When the reaction 1/3 Ru3(CO)12(g) + 2 O2(g) → Ru(s) + 4 CO2(g) is calculated with ωB97M(2) with measured sublimation enthalpies (remark: the same calculation in ωB97M-V missed its lab check), the ΔH(298 K) of reaction is -9.14 eV.